Relaxed structures from a DFT study of an Al vacancy near the interface of Si3N4 on the polar faces of Al0.25Ga0.75N

They can include metastable forms and reference structures, such as a clean host or a free molecule. Learned potentials proposed many of the starting structures, and made any amorphous part.

A periodic cell (Al19Ga55H21N146Si50, charge +2, net moment 1 μB), relaxed in r2SCAN:
291
Lattice="11.4786 0 0 -0.4415 11.4701 0 -0.3003 -0.2072 23.7841" pbc="T T T"
H 7.625 10.181 0.049
N 0.036 6.681 0.532
N 9.153 4.45 0.679
N 9.958 1.067 0.773
N 6.975 1.995 0.794
N 3.792 2.722 0.818
N 0.749 3.655 0.813
N 6.072 5.037 0.772
N 2.139 8.916 0.817
N 4.279 11.076 0.755
N 3.113 5.791 0.942
N 8.269 7.375 0.924
N 5.229 8.045 0.918
N 10.542 9.661 0.907
N 7.523 10.382 1.04
Ga 8.715 2.581 1.293
Ga 6.63 0.264 1.398
Ga 5.7 3.226 1.411
Ga 10.946 4.838 1.419
Ga 1.784 6.981 1.372
Ga 10.1 7.776 1.351
Ga 2.484 4.094 1.463
Ga 7.816 5.576 1.467
Al 4.751 6.265 1.473
Ga 3.913 9.322 1.514
Ga 3.727 1.014 1.57
Ga 6.959 8.616 1.58
Al 0.743 9.782 1.593
Al 9.252 10.848 1.603
N 8.777 2.499 3.284
N 10.951 4.823 3.333
N 10.102 7.819 3.313
N 6.528 0.177 3.354
N 3.48 0.926 3.4
N 0.382 1.682 3.394
N 5.645 3.3 3.365
N 2.563 4.048 3.41
N 7.813 5.531 3.383
N 4.813 6.312 3.387
N 1.725 7.109 3.369
N 3.895 9.303 3.429
N 0.871 10.066 3.365
N 9.209 10.87 3.427
N 6.933 8.588 3.479
Ga 0.787 3.443 3.942
Al 3.029 5.807 3.941
Ga 1.649 0.464 3.999
Ga 10.135 1.242 3.974
Ga 6.996 1.993 3.954
Ga 3.881 2.783 4.025
Ga 9.199 4.267 3.982
Al 6.078 5.04 3.995
Ga -0.038 6.565 4.016
Ga 8.322 7.317 4.009
Al 5.211 8.046 4.044
Al 2.161 8.821 4.049
Ga 10.529 9.597 4.046
Ga 7.421 10.398 4.052
Ga 4.365 11.105 4.071
N 10.081 1.208 5.943
N 6.975 1.934 5.918
N 3.887 2.727 5.949
N 0.774 3.529 5.938
N 9.244 4.283 5.926
N 6.098 5.022 5.875
N 2.992 5.824 5.863
N 8.333 7.342 5.936
N 5.184 8.107 5.915
N 2.167 8.826 5.927
N 1.714 0.418 5.95
N -0.031 6.538 5.962
N 10.55 9.62 5.955
N 7.404 10.429 5.978
N 4.37 11.109 6.001
Ga 8.755 2.479 6.537
Ga 2.55 4.031 6.54
Al 10.983 4.774 6.537
Ga 7.868 5.535 6.518
Ga 4.764 6.295 6.539
Al 1.717 7.066 6.519
Ga 6.969 8.615 6.541
Al 6.542 0.198 6.572
Ga 3.456 0.944 6.603
Ga 0.381 1.722 6.565
Ga 5.665 3.239 6.554
Ga 10.111 7.837 6.574
Al 3.896 9.343 6.556
Ga 0.844 10.119 6.61
Ga 9.206 10.904 6.576
N 10.989 4.773 8.435
N 7.82 5.537 8.449
N 1.726 7.073 8.405
N 3.921 9.313 8.436
N 6.529 0.199 8.464
N 0.419 1.68 8.547
N 8.75 2.487 8.478
N 5.626 3.267 8.509
N 2.61 3.986 8.505
N 4.821 6.297 8.496
N 10.104 7.886 8.504
N 6.941 8.603 8.475
N 9.21 10.894 8.521
N 3.425 0.984 8.556
N 0.851 10.169 8.565
Ga 9.195 4.297 9.037
Ga -0.041 6.579 9.046
Ga 8.311 7.339 9.034
Al 5.219 8.072 9.047
Ga 10.088 1.22 9.12
Ga 6.978 1.982 9.107
Al 3.898 2.738 9.117
Ga 0.834 3.495 9.137
Al 6.105 5.016 9.062
Ga 3.018 5.791 9.103
Ga 2.156 8.832 9.135
Ga 7.427 10.39 9.098
Ga 4.307 11.115 9.092
Al 1.715 0.44 9.193
Ga 10.556 9.673 9.209
N 8.341 7.369 10.939
N 5.208 8.071 10.931
N 3.905 2.745 11.025
N 9.191 4.306 10.959
N 6.127 4.989 10.959
N -0.016 6.628 10.966
N 4.259 11.031 11.028
N 1.686 0.444 11.123
N 10.068 1.286 11.066
N 7.035 1.967 11.076
N 2.967 5.817 11.066
N 2.182 8.78 11.094
N 7.431 10.398 11.054
N 0.818 3.485 11.15
N 10.558 9.741 11.221
Ga 10.959 4.855 11.531
Ga 6.468 0.15 11.589
Al 8.784 2.571 11.575
Ga 5.678 3.218 11.625
Ga 7.862 5.611 11.588
Ga 4.789 6.263 11.554
Ga 10.096 7.889 11.605
Ga 6.983 8.588 11.565
Al 3.925 9.251 11.618
Ga 3.477 0.943 11.73
Al 0.345 1.697 11.668
Ga 2.607 4.027 11.744
Al 1.667 7.052 11.684
Ga 9.132 11.013 11.757
Ga 0.941 10.096 11.859
H 3.746 1.132 13.304
H 0.211 1.555 13.252
N 6.109 0 13.422
N 8.916 2.954 13.379
N 10.77 5.2 13.457
N 8.052 5.774 13.509
N 4.995 6.115 13.461
N 9.991 7.813 13.498
N 6.977 8.288 13.454
N 1.408 7.107 13.567
N 4.061 8.682 13.562
N 3.003 4.258 13.7
N 9.032 -0.007 13.79
N 5.6 3.146 13.751
N 1.595 9.799 13.787
H 6.586 3.381 13.927
H -0.041 4.535 13.869
Si 9.125 4.566 13.938
Si 8.391 7.419 14.007
Si 5.49 7.635 14.048
H 4.254 9.621 13.952
Si -0.224 6.834 14.119
Si 4.642 4.663 14.245
H 0.466 2.701 14.279
Si 2.392 8.323 14.318
H 9.343 10.972 14.333
Si 5.648 1.339 14.433
Si 8.848 1.718 14.54
Si 6.976 11.173 14.476
N 0.555 3.424 15.01
N 7.28 1.379 15.143
Si 0.933 10.606 15.06
Si 2.14 3.972 15.18
N 1.57 0.818 15.301
N 10.703 10.661 15.447
N 9.179 4.322 15.61
N 10.117 1.854 15.717
N 3.348 2.819 15.711
N 8.46 7.87 15.709
N 4.67 0.521 15.751
N 5.687 7.666 15.756
N 6.588 10.187 15.788
N -0.387 6.805 15.868
Si -0.07 0.825 16.031
Si 10.604 3.477 16.024
N 4.754 4.875 15.958
N 2.812 8.05 16.012
Si 3.042 1.205 16.089
H 9.023 5.127 16.203
N 1.961 5.307 16.273
Si 7.034 8.599 16.292
Si 9.801 7.604 16.741
N 1.296 10.05 16.709
Si 4.59 3.396 16.847
Si 4.378 7.966 16.751
Si 5.273 10.897 16.766
H 6.448 2.087 16.915
Si 0.487 5.789 17.017
Si 3.47 5.447 17.061
Si -0.362 10.218 17.078
Si 2.504 9.193 17.436
N 4.236 9.618 17.365
N 11.072 4.247 17.453
N 5.726 2.401 17.572
N -0.114 0.353 17.748
N 2.597 1.411 17.734
H 6.789 6.099 17.718
N 10.311 8.948 17.753
N 9.386 6.47 17.947
N 6.841 0.154 18.013
N 3.525 4.039 18.034
N 4.077 6.743 17.962
N 7.072 8.786 18.001
H 1.953 0.709 18.077
H 8.711 2.211 18.304
N 0.589 6.778 18.45
Si 7.914 6.046 18.664
Si 7.365 10.389 18.702
N 9.582 2.249 18.829
Si 2.692 2.773 18.766
Si 10.024 3.937 18.869
Si 5.921 1.31 19.01
Si 10.346 0.741 19.083
N 8.329 4.476 19.201
Si 10.549 6.548 19.235
N 2.099 8.883 19.169
N 8.982 10.721 19.258
Si 10.108 9.345 19.451
Si 6.494 8.163 19.569
Si 4.265 6.324 19.689
N 4.983 -0.033 19.803
N 1.335 3.095 19.786
Si 1.595 7.307 19.789
N 3.828 2.325 19.947
N 10.901 4.999 19.917
N 5.405 4.94 20.032
N 2.559 5.903 20.116
N 7.491 6.914 20.124
N 4.885 7.969 20.129
N 6.634 9.795 20.149
N 6.395 2.515 20.239
N 9.888 7.832 20.16
N 2.142 0.362 20.307
Si 7.088 4.097 20.297
N -0.039 9.944 20.417
Si 1.702 10.106 20.393
Si 1.108 4.697 20.451
Si 3.768 0.768 20.625
Si 4.882 3.4 20.617
Si 4.775 9.77 20.637
N 10.99 1.052 20.725
Si 1.132 1.658 20.816
H -0.403 10.767 20.903
Si 8.691 7.453 21.332
N 0.692 7.401 21.408
H 0.139 8.257 21.367
N 3.118 9.913 21.508
Si 7.238 10.178 21.734
N 8.312 0.416 21.782
Si 9.791 1.388 21.941
H 7.499 1.011 21.972
N 7.309 4.373 22.039
N 0.751 4.836 22.15
N 9.527 6.087 22.222
N 8.21 8.853 22.177
N 5.521 10.2 22.247
N 4.036 0.963 22.317
N 10.039 3.078 22.341
N 4.467 3.665 22.27
N 1.61 2.261 22.38
H 5.407 6.171 22.418
Si -0.169 6.258 22.495
Si 8.921 4.455 22.685
Si 5.724 4.78 22.799
Si 4.033 10.852 22.77
Si 3.37 2.427 22.871
Si 0.348 3.364 22.936
N 10.181 0.521 23.47
H 1.874 8.669 23.578
H 7.912 7.305 23.696
H 4.969 7.887 23.681
H 10.143 9.527 23.673

A periodic cell (Al19Ga55H21N146Si50, net moment 1 μB), relaxed in r2SCAN:
291
Lattice="11.4786 0 0 -0.4415 11.4701 0 -0.3003 -0.2072 23.7841" pbc="T T T"
H 7.561 10.223 0.054
N 0.025 6.677 0.531
N 9.15 4.433 0.677
N 10.013 1.088 0.823
N 6.956 2.002 0.816
N 3.786 2.73 0.818
N 0.756 3.662 0.823
N 6.065 5.04 0.772
N 2.113 8.936 0.818
N 4.265 11.078 0.758
N 8.26 7.364 0.926
N 5.216 8.05 0.917
N 10.508 9.651 0.907
N 3.103 5.812 0.952
N 7.491 10.378 1.052
Ga 8.751 2.51 1.24
Ga 10.092 7.787 1.343
Ga 6.619 0.274 1.399
Ga 5.693 3.228 1.414
Ga 10.936 4.828 1.413
Ga 1.764 7.002 1.368
Ga 2.481 4.107 1.455
Ga 7.818 5.558 1.458
Al 4.748 6.272 1.468
Ga 3.896 9.327 1.509
Al 0.72 9.88 1.542
Ga 3.687 1.013 1.554
Ga 6.955 8.615 1.574
Al 9.236 10.908 1.552
N 8.772 2.5 3.276
N 10.946 4.829 3.332
N 10.094 7.822 3.311
N 0.862 10.083 3.339
N 6.521 0.182 3.361
N 3.48 0.935 3.397
N 0.397 1.698 3.433
N 5.64 3.312 3.371
N 2.565 4.061 3.409
N 7.81 5.533 3.381
N 4.812 6.321 3.385
N 1.718 7.118 3.369
N 3.887 9.31 3.426
N 9.2 10.877 3.402
N 6.928 8.591 3.478
Ga 10.134 1.247 3.938
Ga 6.999 2.001 3.939
Ga 0.789 3.459 3.941
Al 3.026 5.82 3.931
Ga 1.653 0.469 3.999
Ga 3.878 2.791 4.019
Ga 9.194 4.261 3.968
Al 6.076 5.048 3.991
Ga -0.047 6.573 4.008
Ga 8.319 7.32 4
Al 5.206 8.056 4.038
Al 2.145 8.836 4.029
Ga 10.519 9.611 4.017
Ga 7.424 10.406 4.037
Ga 4.362 11.115 4.064
N 10.079 1.214 5.931
N 6.972 1.942 5.914
N 3.884 2.736 5.946
N 0.773 3.545 5.94
N 9.242 4.29 5.92
N 6.096 5.033 5.872
N 2.991 5.836 5.857
N 8.329 7.35 5.932
N 5.18 8.118 5.911
N 2.161 8.838 5.914
N 10.547 9.63 5.938
N 1.716 0.423 5.954
N -0.036 6.548 5.957
N 7.402 10.437 5.971
N 4.367 11.117 5.998
Ga 0.377 1.732 6.549
Ga 8.755 2.484 6.527
Ga 5.663 3.247 6.547
Ga 2.549 4.043 6.538
Al 10.979 4.785 6.534
Ga 7.867 5.542 6.513
Ga 4.762 6.306 6.534
Al 1.713 7.078 6.509
Ga 6.967 8.625 6.535
Al 3.889 9.353 6.548
Al 6.541 0.207 6.563
Ga 3.456 0.953 6.603
Ga 10.108 7.849 6.564
Ga 0.838 10.127 6.604
Ga 9.205 10.914 6.564
N 10.987 4.783 8.431
N 7.819 5.546 8.445
N 1.723 7.087 8.394
N 3.919 9.323 8.43
N 6.528 0.209 8.459
N 0.418 1.69 8.538
N 8.748 2.496 8.471
N 5.625 3.277 8.502
N 2.61 3.999 8.498
N 4.822 6.308 8.488
N 10.102 7.897 8.497
N 6.94 8.614 8.47
N 9.209 10.902 8.514
N 3.425 0.995 8.554
N 0.847 10.178 8.561
Ga 9.195 4.305 9.037
Ga -0.041 6.59 9.043
Ga 8.31 7.348 9.033
Al 5.218 8.082 9.046
Ga 10.087 1.23 9.114
Ga 6.976 1.994 9.107
Al 3.896 2.753 9.122
Ga 0.837 3.506 9.139
Al 6.103 5.025 9.061
Ga 3.017 5.804 9.103
Ga 2.154 8.842 9.135
Ga 7.425 10.4 9.098
Ga 4.306 11.126 9.093
Al 1.714 0.45 9.188
Ga 10.553 9.683 9.211
N 8.342 7.377 10.937
N 5.209 8.084 10.926
N 3.901 2.761 11.017
N 9.191 4.314 10.957
N 6.127 4.997 10.951
N 2.965 5.837 11.045
N -0.016 6.637 10.962
N 4.258 11.044 11.026
N 1.686 0.453 11.113
N 10.066 1.293 11.059
N 7.034 1.978 11.073
N 0.817 3.492 11.141
N 2.183 8.795 11.091
N 7.428 10.408 11.055
N 10.557 9.751 11.223
Ga 10.964 4.862 11.533
Ga 6.464 0.164 11.598
Al 8.783 2.579 11.576
Ga 5.668 3.228 11.641
Ga 7.857 5.617 11.592
Ga 4.783 6.271 11.561
Ga 10.098 7.896 11.61
Ga 6.982 8.595 11.57
Al 3.928 9.262 11.622
Ga 3.474 0.967 11.728
Al 0.346 1.706 11.662
Al 1.67 7.063 11.686
Ga 2.602 4.055 11.79
Ga 9.129 11.024 11.763
Ga 0.947 10.111 11.87
H 0.208 1.523 13.24
H 3.732 1.133 13.302
N 6.094 0.011 13.427
N 8.93 2.954 13.377
N 10.79 5.201 13.458
N 8.072 5.775 13.505
N 5.016 6.117 13.452
N 9.995 7.817 13.5
N 6.984 8.29 13.455
N 1.397 7.146 13.556
N 4.068 8.69 13.56
N 5.582 3.15 13.729
N 2.958 4.29 13.658
N 9.021 0 13.794
N 1.608 9.826 13.79
H 6.556 3.403 13.939
H -0.017 4.537 13.876
Si 9.143 4.568 13.937
Si 8.397 7.42 14.009
Si 5.496 7.623 14.045
H 4.264 9.626 13.955
Si -0.213 6.841 14.119
Si 4.562 4.667 14.209
H 0.458 2.674 14.283
Si 2.393 8.336 14.313
H 9.331 10.979 14.338
Si 5.613 1.353 14.446
Si 8.84 1.727 14.548
Si 6.961 11.188 14.484
N 0.565 3.398 15.007
N 7.267 1.392 15.142
Si 2.183 3.917 15.123
Si 0.932 10.612 15.072
N 1.561 0.816 15.327
N 10.7 10.652 15.457
N 9.196 4.316 15.605
N 10.111 1.844 15.724
N 3.389 2.763 15.705
N 8.464 7.866 15.712
N 4.667 0.483 15.767
N 5.691 7.665 15.755
N 6.592 10.187 15.79
N 4.722 4.864 15.936
N -0.383 6.796 15.868
Si 10.622 3.464 16.019
N 2.812 8.049 16.005
Si -0.074 0.818 16.052
Si 3.037 1.2 16.126
H 9.042 5.115 16.206
N 1.957 5.267 16.253
Si 7.037 8.598 16.294
Si 9.807 7.593 16.742
Si 4.376 7.947 16.749
N 1.295 10.037 16.717
Si 4.561 3.374 16.83
Si 5.269 10.881 16.773
H 6.437 2.082 16.917
Si 3.456 5.42 17.047
Si 0.502 5.764 17.006
Si -0.363 10.21 17.088
Si 2.507 9.179 17.439
N 4.241 9.595 17.378
N 11.071 4.232 17.454
N 5.719 2.399 17.576
H 6.793 6.086 17.715
N -0.127 0.338 17.762
N 2.591 1.384 17.767
N 10.314 8.934 17.759
N 9.388 6.457 17.944
N 6.842 0.143 18.02
N 3.524 4.034 18.048
N 4.064 6.724 17.954
N 7.075 8.781 18.005
H 2.028 0.652 18.173
H 8.725 2.191 18.296
N 0.597 6.76 18.444
Si 7.917 6.032 18.663
Si 7.367 10.382 18.714
N 9.587 2.235 18.834
Si 2.692 2.766 18.767
Si 10.029 3.918 18.871
Si 5.915 1.306 19.004
Si 10.349 0.732 19.115
N 8.332 4.463 19.201
Si 10.556 6.532 19.229
N 2.1 8.868 19.174
N 8.984 10.705 19.268
Si 10.11 9.331 19.458
Si 6.497 8.155 19.573
Si 4.263 6.305 19.678
N 4.984 -0.044 19.809
N 1.335 3.08 19.794
Si 1.597 7.289 19.791
N 10.904 4.986 19.916
N 3.828 2.316 19.955
N 5.413 4.929 20.034
N 2.562 5.892 20.128
N 7.495 6.902 20.12
N 4.888 7.953 20.125
N 6.398 2.5 20.244
N 9.892 7.813 20.158
N 6.639 9.785 20.162
N 2.149 0.344 20.327
Si 7.092 4.082 20.3
N -0.037 9.927 20.424
Si 1.705 10.09 20.405
Si 1.106 4.677 20.464
Si 3.772 0.76 20.631
Si 4.885 3.392 20.617
Si 4.78 9.757 20.644
N 11 1.031 20.743
Si 1.133 1.643 20.829
H -0.396 10.759 20.903
Si 8.696 7.432 21.333
N 0.692 7.383 21.41
H 0.138 8.239 21.37
N 3.121 9.895 21.518
N 8.344 0.375 21.844
H 7.536 1.003 21.803
Si 7.253 10.171 21.753
N 7.313 4.36 22.04
Si 9.861 1.289 22.068
N 0.742 4.814 22.16
N 9.527 6.066 22.218
N 8.21 8.825 22.179
N 4.045 0.958 22.323
N 4.471 3.66 22.271
N 5.521 10.181 22.255
N 1.628 2.266 22.379
N 10.046 3.048 22.354
H 5.415 6.163 22.415
Si -0.173 6.239 22.497
Si 8.932 4.421 22.683
Si 5.73 4.771 22.796
Si 4.035 10.845 22.774
Si 3.368 2.424 22.869
Si 0.33 3.33 22.947
N 10.49 0.583 23.535
H 1.862 8.684 23.579
H 7.907 7.301 23.698
H 4.959 7.897 23.68
H 10.121 9.539 23.673

A periodic cell (Al19Ga55H21N146Si50, charge +1), relaxed in r2SCAN:
291
Lattice="11.4786 0 0 -0.4415 11.4701 0 -0.3003 -0.2072 23.7841" pbc="T T T"
H 7.541 10.297 0.057
N 0.014 6.712 0.527
N 9.167 4.391 0.663
N 6.961 1.99 0.8
N 3.795 2.744 0.831
N 0.742 3.657 0.823
N 6.067 5.044 0.776
N 2.073 8.972 0.84
N 4.2 11.124 0.78
N 3.098 5.861 0.944
N 8.271 7.373 0.922
N 5.221 8.087 0.919
N 10.47 9.787 0.856
N 7.502 10.45 1.056
N 1.413 0.557 1.327
Ga 8.81 2.262 1.287
Ga 10.093 7.899 1.322
Ga 6.536 0.281 1.408
Ga 5.691 3.205 1.409
Ga 2.51 4.147 1.405
Ga 10.92 4.864 1.381
Ga 7.84 5.543 1.444
Ga 1.759 7.069 1.363
Ga 3.358 1.011 1.533
Al 4.757 6.3 1.458
Ga 3.87 9.357 1.506
Al 0.727 10.114 1.474
Al 9.262 11.164 1.519
Ga 6.98 8.661 1.551
N 0.37 0.825 2.031
N 0.409 1.56 3.22
N 10.947 4.816 3.309
N 10.098 7.837 3.291
N 6.525 0.192 3.372
N 3.497 0.939 3.438
N 8.765 2.515 3.35
N 5.65 3.314 3.369
N 2.586 4.049 3.373
N 7.82 5.541 3.368
N 4.82 6.325 3.378
N 1.723 7.097 3.367
N 3.887 9.312 3.43
N 0.872 10.042 3.359
N 9.212 10.91 3.387
N 6.937 8.605 3.461
Ga 0.827 3.532 3.886
Al 3.04 5.82 3.913
Ga 10.041 1.23 4.003
Ga 6.981 2.005 3.959
Ga 3.903 2.771 4.012
Ga 9.183 4.279 3.972
Al 6.085 5.052 3.979
Ga -0.045 6.587 3.987
Ga 8.322 7.333 3.978
Al 5.213 8.066 4.022
Al 2.144 8.812 4.02
Ga 10.535 9.618 3.994
Ga 7.431 10.413 4.015
Ga 1.791 0.328 4.089
Ga 4.374 11.117 4.058
N 2.991 5.823 5.843
N 10.107 1.218 5.936
N 6.972 1.939 5.931
N 3.889 2.735 5.944
N 0.766 3.498 5.859
N 9.245 4.293 5.923
N 6.102 5.031 5.865
N -0.033 6.535 5.939
N 8.332 7.349 5.916
N 5.185 8.115 5.901
N 2.163 8.831 5.916
N 10.546 9.625 5.929
N 1.702 0.429 5.978
N 7.411 10.44 5.96
N 4.366 11.113 6.005
Ga 8.75 2.493 6.527
Ga 2.557 4.033 6.518
Al 10.981 4.775 6.509
Ga 7.868 5.549 6.508
Ga 4.767 6.303 6.522
Al 1.717 7.069 6.499
Ga 6.971 8.623 6.523
Al 3.893 9.346 6.544
Al 6.543 0.199 6.565
Ga 3.477 0.956 6.612
Ga 0.381 1.728 6.596
Ga 5.667 3.252 6.551
Ga 10.108 7.84 6.552
Ga 0.831 10.097 6.614
Ga 9.208 10.895 6.566
N 10.999 4.766 8.409
N 7.824 5.541 8.441
N 1.723 7.077 8.386
N 3.92 9.314 8.428
N 6.53 0.2 8.46
N 8.753 2.487 8.468
N 5.625 3.273 8.505
N 2.602 3.989 8.479
N 4.822 6.3 8.48
N 10.106 7.888 8.489
N 6.944 8.606 8.462
N 9.213 10.897 8.512
N 3.424 0.989 8.557
N 0.42 1.686 8.551
N 0.849 10.172 8.565
Ga 9.201 4.299 9.027
Ga -0.039 6.579 9.033
Ga 8.313 7.343 9.029
Al 5.221 8.073 9.04
Ga 10.083 1.221 9.123
Ga 6.975 1.986 9.104
Al 3.895 2.749 9.119
Ga 0.84 3.504 9.149
Al 6.105 5.021 9.058
Ga 3.018 5.796 9.093
Ga 2.159 8.83 9.132
Ga 7.425 10.39 9.095
Ga 4.308 11.115 9.089
Al 1.719 0.44 9.199
Ga 10.554 9.671 9.21
N 9.194 4.305 10.949
N 6.128 4.992 10.948
N 8.345 7.371 10.935
N 5.211 8.076 10.924
N 3.897 2.758 11.017
N 2.964 5.825 11.039
N -0.016 6.626 10.956
N 4.254 11.035 11.023
N 1.688 0.448 11.127
N 10.066 1.285 11.063
N 7.032 1.969 11.072
N 0.815 3.484 11.142
N 2.183 8.784 11.09
N 7.428 10.397 11.05
N 10.558 9.741 11.223
Ga 10.962 4.853 11.531
Ga 6.464 0.152 11.591
Al 8.78 2.572 11.572
Ga 5.669 3.225 11.637
Ga 7.859 5.61 11.584
Ga 4.783 6.263 11.555
Ga 10.101 7.886 11.611
Ga 6.983 8.585 11.569
Al 3.929 9.252 11.62
Ga 3.483 0.962 11.724
Al 0.344 1.701 11.669
Al 1.67 7.051 11.682
Ga 2.598 4.049 11.791
Ga 9.125 11.013 11.759
Ga 0.947 10.097 11.866
H 0.194 1.54 13.249
H 3.79 1.146 13.309
N 6.078 -0.022 13.416
N 8.923 2.947 13.375
N 5.005 6.105 13.449
N 10.79 5.182 13.46
N 8.071 5.766 13.5
N 10 7.801 13.506
N 6.984 8.279 13.458
N 1.398 7.129 13.558
N 4.068 8.675 13.562
N 5.564 3.145 13.723
N 2.932 4.281 13.666
N 9.004 -0.009 13.787
N 1.615 9.811 13.79
H 6.535 3.395 13.946
H -0.021 4.518 13.875
Si 9.137 4.558 13.934
Si 8.398 7.407 14.007
Si 5.495 7.608 14.043
H 4.265 9.613 13.951
Si -0.21 6.818 14.12
Si 4.544 4.657 14.205
H 0.425 2.68 14.293
Si 2.397 8.32 14.311
H 9.311 10.968 14.328
Si 5.575 1.331 14.416
Si 8.808 1.715 14.537
Si 6.943 11.175 14.474
N 0.543 3.375 15.045
N 7.236 1.38 15.12
Si 2.167 3.898 15.134
Si 0.942 10.601 15.065
N 1.562 0.808 15.306
N 10.703 10.648 15.439
N 9.185 4.316 15.606
N 10.069 1.824 15.734
N 3.378 2.753 15.711
N 8.466 7.851 15.716
N 4.654 0.467 15.763
N 5.69 7.654 15.757
N 6.592 10.18 15.791
N 4.705 4.861 15.933
N -0.39 6.755 15.876
Si -0.077 0.824 15.996
Si 10.581 3.438 16.035
N 2.806 8.039 16.011
Si 3.034 1.187 16.123
H 9.018 5.111 16.207
N 1.938 5.235 16.28
Si 7.036 8.589 16.289
Si 9.81 7.578 16.741
Si 4.376 7.939 16.749
N 1.292 10.046 16.727
Si 4.558 3.368 16.823
Si 5.268 10.877 16.769
H 6.437 2.072 16.902
Si 0.488 5.735 17.023
Si 3.45 5.412 17.055
Si -0.371 10.213 17.066
Si 2.507 9.173 17.435
N 4.242 9.588 17.376
N 11.02 4.133 17.513
N 5.72 2.39 17.561
N -0.15 0.37 17.722
H 6.814 6.062 17.705
N 2.582 1.375 17.763
N 10.317 8.936 17.753
N 6.854 0.147 18.02
N 9.409 6.444 17.954
N 4.062 6.718 17.959
N 7.085 8.776 18.004
N 3.531 4.027 18.053
H 2.083 0.619 18.203
N 0.606 6.744 18.446
Si 7.934 6.027 18.658
Si 7.37 10.376 18.703
Si 2.707 2.754 18.766
H 8.575 2.16 18.912
Si 5.903 1.315 18.999
Si 10.028 3.927 18.96
Si 10.421 0.64 19.116
N 8.343 4.454 19.217
Si 10.574 6.527 19.242
N 2.111 8.856 19.175
N 9.508 2.165 19.328
N 9.001 10.681 19.296
Si 10.134 9.306 19.459
Si 6.508 8.153 19.574
Si 4.273 6.312 19.681
N 5.006 -0.055 19.806
N 1.37 3.076 19.824
Si 1.607 7.282 19.794
N 3.87 2.29 19.925
N 10.934 4.994 19.946
N 5.415 4.934 20.029
N 2.574 5.886 20.137
N 7.505 6.893 20.115
N 4.903 7.959 20.131
N 6.419 2.519 20.228
N 9.904 7.801 20.162
N 6.659 9.788 20.161
N 2.182 0.331 20.327
Si 7.068 4.121 20.308
N -0.009 9.912 20.414
Si 1.739 10.077 20.411
Si 1.149 4.68 20.486
Si 3.805 0.748 20.64
Si 4.891 3.388 20.614
N 11.086 0.964 20.746
Si 4.8 9.769 20.66
Si 1.19 1.628 20.849
H -0.381 10.704 20.946
Si 8.705 7.427 21.334
Si 9.639 1.622 21.402
N 0.703 7.374 21.407
H 0.158 8.234 21.372
N 3.153 9.9 21.527
Si 7.275 10.173 21.741
N 8.421 0.436 21.857
N 7.306 4.376 22.041
N 0.756 4.813 22.177
N 9.53 6.06 22.211
N 8.237 8.837 22.16
N 4.069 0.968 22.32
N 10.041 3.048 22.273
N 4.469 3.667 22.26
N 5.554 10.22 22.265
H 7.692 0.957 22.365
N 1.641 2.248 22.4
H 5.407 6.165 22.41
Si -0.167 6.246 22.51
Si 8.911 4.438 22.703
Si 5.721 4.778 22.811
Si 4.048 10.863 22.812
Si 3.399 2.423 22.896
Si 0.361 3.326 22.943
H 1.848 8.723 23.603
H 10.046 9.549 23.621
H 7.908 7.291 23.694
H 4.953 7.925 23.682
